gaseous SiHBr2I, name: dibromoiodosilane; ωB97M-V//ωB97X-D3(BJ); Si 3p character of the excess-electron orbital in the relaxed anion 24 %; I 5p character of the excess-electron orbital in the relaxed anion 24 %; Si 3s character of the excess-electron orbital in the relaxed anion 23 %; Br 4p character of the excess-electron orbital in the relaxed anion 22 %; √⟨r²⟩ of the excess-electron orbital at the anion's equilibrium structure 2.4 Å
reaction Rh(C2H4)2(acac)* → Rh(C2H4)(acac)* + C2H4* on Rh(211), acac: acetylacetonate; rev-vdW-DF2 (remark: DFT didn't follow the whole path); transition-state Rh–C bond length for the bond being broken 3.06 Å; rigid-slab imaginary frequency at the first-order saddle point, given as a positive number 96 cm-1; q_Bader(ads) at the TS -0.27 e; change in forward activation energy on including zero-point energy -0.07 eV
H transfer from adsorbed Mo(N(CH3)2)4 to the surface to form Mo(CH3NCH2)(N(CH3)2)3* + H* on Mo(110) already covered with 11.4 O atoms/nm², slab cell with a surface area of 1.75 nm²; harmonic transition-state theory on RPBE//rev-vdW-DF2 (remark: includes a transfer of charge that depends on the cell, and is probably overstated; an adsorbed state may be short-lived; it may split as it lands; the layer has a lower arrangement that the search missed; may be too fast, as any rise to the separated fragments isn't counted); log10 of the rate constant of the forward reaction in s⁻¹ at 200 °C -9.0; log10 of the rate constant of the forward reaction in s⁻¹ at 300 °C -5.4; log10 of the rate constant of the forward reaction in s⁻¹ at 400 °C -2.9
gaseous IrCl(PF3)2, name: chlorobis(trifluorophosphine)iridium; binary-encounter-Bethe (BEB) theory on Hartree-Fock orbitals with an ωB97M-V threshold (remark: not checked against measurements; Hartree-Fock's electronic state may differ from DFT's); 10 eV total electron ionisation (EI) cross-section 0.0875 Å²; 12 eV total electron ionisation (EI) cross-section 0.444 Å²; 15 eV total electron ionisation (EI) cross-section 1.78 Å²; 20 eV total electron ionisation (EI) cross-section 4.29 Å²; 30 eV total electron ionisation (EI) cross-section 9.43 Å²; 50 eV total electron ionisation (EI) cross-section 14.9 Å²
the gas-phase dissociative electron attachment e⁻ + MoClBr3 → MoBr3 + Cl⁻; ωB97M-V//ωB97X-D3(BJ) (remark: not checked against measurements); thermochemical threshold E_th(0 K) -0.25 eV
one Ag atom on free-standing monolayer 1H-MoS2 with O in place of both S atoms of one column, where it lands; r²SCAN+rVV10 (remark: this method missed its lab check); atom-to-midplane distance of the sheet 3.31 Å
single N-for-O substitution in an amorphous oxide with cation composition In:Ga:Zn = 3:1:1, replacing O that was bonded to In at 2.12, 2.24, 2.34 and 2.37 Å, Fermi energy at the conduction band edge, with respect to ½N2 and ½O2; r2SCAN (remark: a learned potential made the glass; not checked against measurements, and a related check on crystals missed; one site in one model); energy required to form the defect in charge state -1 4.36 eV
H-covered Si(001)-2×1, strained by +1.5% in its plane, neutral Ge atom on Si's site, 2.44 nm² cell; ωB97M-V//r²SCAN+rVV10 (remark: r2SCAN+rVV10 missed its lab check); E(top layer) − E(layer 9) 0.12 eV; segregation energy from layer 9 to layer 2, negative if favorable -0.02 eV; segregation energy from layer 9 to layer 3 (between dimer rows), negative if favorable -0.04 eV; segregation energy from the ninth to the third atomic layer (under a dimer row), negative if favourable 0.04 eV; E_seg, 9th → 4th layer, between dimer rows (negative if favorable) -0.04 eV; ΔE(9→4) under a dimer row, negative when favorable 0.03 eV
Si(OH)(OtBu)3 adsorbed on α-cristobalite SiO2(101) with 4.9 single silanols per nm², associative (non-dissociative) adsorption at 0.61 nm⁻²; RPBE-D3//r²SCAN+rVV10 (remark: the same calculation in r2SCAN+rVV10 missed its lab check); adsorption energy, negative when adsorption is favourable -1.34 eV
(100) face of β-ZrF4, reaction Zr(CO)2* + 4 F* → Zr vacancy + ZrF4(CO)2(g) at a top Zr atom (originally bonded to 6 F), 1.54 nm² slab cell; r²SCAN+rVV10 (remark: not checked against measurements); desorption energy of the etching product 3.71 eV
interstitial N at the Σ3 (111)[1-10] STGB in CsCl-structured NiAl, solute coverage 3.52 atoms/nm²; PBEsol + Landauer transport (remark: the same calculation in r2SCAN missed its lab check on pure metals' clean boundaries; may not be converged); additional specific resistance due to the solute 0.121 fΩ m²; AR 0.800 fΩ m²; R̄ 46.4 %; Landauer conductance per unit area 0.5802 ×10¹⁵ S/m²
amorphous In-Zn oxide (In:Zn = 1:1), O atom (bonded to 2 In and 1 Zn; 2.67 Å from the defect) at an O vacancy (charge +2; the missing O was bonded to 2 In and 1 Zn; nearest metals In at 2.0 Å, In at 2.1 Å, Zn at 2.8 Å, Zn at 3.3 Å and Zn at 3.5 Å); HSE06 on r²SCAN geometries (remark: such values missed their lab check; a learned potential made the glass); ¹⁷O C_Q 5.19 MHz